Computed values

Calculations on the hafnium-silicon pair (Hf_Si–Si_N) in beta-silicon nitride (charge -2, spin 1/2, on the N site with 3 Si at a mean 1.74 Å, about C1 symmetry, nucleus: Si with 4 N at 1.70 to 1.75 Å, 5.11 Å from the atom with the most spin) with PBEsol on HSE06 geometries (remark: the isotropic part lacks core polarization) yield a Fermi-contact hyperfine coupling a for silicon-29 of -7.75 MHz and an anisotropic HF interaction constant b for ²⁹Si (defined by A∥ = a + 2b) of -1.11 MHz.

Calculations on the sulfur-nitrogen pair (S_C–Nᵢ) in 4H-silicon carbide (4H polytype, charge 0, spin 1/2, on the hexagonal site of C, about C1 symmetry, nucleus: Si with 3 C at 1.84 to 1.88 Å, 1 S at 2.14 Å and 1 Si at 2.63 Å, with the most spin) with PBEsol on HSE06 geometries (remark: this charge is never the stable one; the isotropic part lacks core polarization) yield a Fermi-contact hyperfine coupling a for silicon-29 of -87.1 MHz and an anisotropic HF interaction constant b for ²⁹Si (defined by A∥ = a + 2b) of -23.6 MHz.

With r2SCAN on HSE06 geometries, we obtain for a cobalt interstitial (Coᵢ) in zinc-blende SiGe (an ordered alloy, charge +1, spin 1, about Td symmetry, nucleus: Si with 4 Ge at 2.40 Å, 4.61 Å from the atom with the most spin, mean of 12 alike) (remark: the isotropic part lacks core polarization) a Fermi-contact hyperfine coupling a for silicon-29 of -4.53 MHz and an anisotropic HF interaction constant b for ²⁹Si (defined by A∥ = a + 2b) of -0.70 MHz.

With PBEsol on HSE06 geometries, we obtain for the gallium-cobalt pair (Ga_Si–Coᵢ) in silicon (charge 0, spin 1, about C3v symmetry, nucleus: Si with 3 Si at 2.35 to 2.36 Å, 1 Ga at 2.45 Å and 1 Co at 2.72 Å, 2.72 Å from the atom with the most spin, mean of 3 alike) (remark: the isotropic part lacks core polarization) a Fermi-contact hyperfine coupling a for silicon-29 of -18.3 MHz and an anisotropic HF interaction constant b for ²⁹Si (defined by A∥ = a + 2b) of -2.96 MHz.